DFT results

According to r2SCAN+rVV10, vanadium cobalt nickel silicide (V4CoNi3Si4) in Pmm2 has an enthalpy of formation of -0.23 eV atom⁻¹.